Computed values

compound & symmetry & system & theory & result \\
\hline
Mg$_3$Sb$_2$As$_2$O$_6$F$_6$ & Fmm2 & wavelength: 589 & HSE06 with independent particles & absorption coefficient at 589 nm on HSE06's bands 0 per μm; electronic permittivity by independent particles on HSE06's bands 3.09; Abbe number on HSE06's bands 33.1 \\
LiCuO$_2$ & C2/m & wavelength: 589 & HSE06 with independent particles & absorption coefficient at 589 nm on HSE06's bands 0 per μm; electronic permittivity by independent particles on HSE06's bands 5.42 \\